Simulation summary

Ti$_{2}$N$_{2}$S in #164, using the Hf$_{2}$N$_{2}$S cell parameters | HLE17 | mean density of states in a window of roughly ±0.2 eV centred on E$_{F}$ 0.091 states/eV per atom
hafnium telluride (Hf$_{3}$Te$_{2}$) in #139, uniaxially strained by +4.5% along [100] | GGA-PBEsol | mean density of states in a window of roughly ±0.2 eV centred on E$_{F}$ 0.495 states/eV per atom
RhAg3Zn4 in P4/mmm | LAK | mean density of states in a window of roughly ±0.2 eV centred on E$_{F}$ 0.248 states/eV per atom
Ti$_{3}$Nb$_{2}$Zn intermetallic in #65 | rSCAN | mean density of states in a window of roughly ±0.2 eV centred on E$_{F}$ 1.277 states/eV per atom
MoRu intermetallic in #51 | r²SCAN+SOC | mean density of states in a window of roughly ±0.2 eV centred on E$_{F}$ 1.107 states/eV per atom | average v$_{F}$ 3.787 10⁵ m/s
Ti$_{4}$CN$_{3}$ in #10 | HSE12 | mean density of states in a window of roughly ±0.2 eV centred on E$_{F}$ 0.227 states/eV per atom
Zr$_{3}$S$_{4}$Te$_{2}$ in #164, +0.5% equibiaxial strain in (0001) | r²SCAN | mean density of states in a window of roughly ±0.2 eV centred on E$_{F}$ 0.192 states/eV per atom
PdGa2 in I4/mcm | r²SCAN+SOC | mean density of states in a window of roughly ±0.2 eV centred on E$_{F}$ 0.353 states/eV per atom
L12 ZrIr$_{3}$ | DFT-LDA | mean density of states in a window of roughly ±0.2 eV centred on E$_{F}$ 0.676 states/eV per atom | average v$_{F}$ 5.325 10⁵ m/s
ScCu4Al in F-43m | MS2 | mean density of states in a window of roughly ±0.2 eV centred on E$_{F}$ 0.160 states/eV per atom
MgYCu2 in Fm-3m | TM | mean density of states in a window of roughly ±0.2 eV centred on E$_{F}$ 0.797 states/eV per atom | average v$_{F}$ 4.523 10⁵ m/s
Ir$_{2}$NiCuAl$_{4}$ intermetallic in #65 | DFT-LDA | mean density of states in a window of roughly ±0.2 eV centred on E$_{F}$ 0.302 states/eV per atom